Computed values

Compound & System & Method & Remark & Result \\
\hline
ZB indium phosphide & indium-vacancy-assisted migration of indium-site boron, path: the lowest for long-range travel, charge -3 & r2SCAN meta-GGA & this method missed its lab check & ΔV$_{m}$ (> 0 if the migration barrier rises under compression) 17.3 Å³; strain derivative of the migration barrier for biaxial strain in the (001) plane (tensile positive), minimum over orientations -89 meV/%; maximum ∂E$_{m}$/∂ε$_{biax}$ over orientations, (001) plane, tensile strain positive -44 meV/%; minimum strain derivative of the migration barrier over orientations, uniaxial stress along [110] (tensile strain positive) -71 meV/%; largest (most positive) strain coefficient of the migration energy among orientations, under uniaxial tension along [110] 20 meV/% \\
c-silicon & migration of the hafnium interstitial, path: the lowest for long-range travel, charge +1 & GGA-PBEsol & a change of spin could lower the barrier; the same calculation in r2SCAN missed its lab check & ΔV$_{m}$ (> 0 if the migration barrier rises under compression) 7.9 Å³; slope of migration energy vs. tensile biaxial strain in the (001) plane -56 meV/%; minimum strain derivative of the migration barrier over orientations, uniaxial stress along [110] (tensile strain positive) -77 meV/%; largest (most positive) strain coefficient of the migration energy among orientations, under uniaxial tension along [110] 25 meV/% \\